DFT results

Q: What does LAK on r²SCAN geometries give for a Zn atom (bonded to 5 O; to 4 O without the defect; 3.88 Å from the defect) at interstitial H (charge -1; as H on metal; nearest metals Zn at 1.6 Å, Zn at 1.9 Å, Zn at 2.6 Å, Zn at 2.8 Å and Zn at 2.9 Å) in amorphous In-Ga-Zn oxide (In:Ga:Zn = 1:1:4) (remark: such values missed their lab check; a learned potential made the glass; usually not the lowest form at this charge; includes a lasting rearrangement of the glass)?
A: The ⁶⁷Zn C_Q is -13.6 MHz.

Task: estimate the LAK on r²SCAN geometries result for a Zn atom (bonded to 4 O; 2.81 Å from the defect) at interstitial H (charge -1; as a hydroxyl; nearest metals In at 2.5 Å, Zn at 2.6 Å, In at 2.6 Å, Ga at 2.8 Å and Zn at 2.8 Å) in amorphous phase of InGaZnO₄ (3 K/ps quench) (remark: such values missed their lab check; a learned potential made the glass; it may ionize in a larger cell; metals trap two of the electrons, and in HSE06 such forms are almost never as stable as charge +1).
Answer: ⁶⁷Zn C_Q 16.5 MHz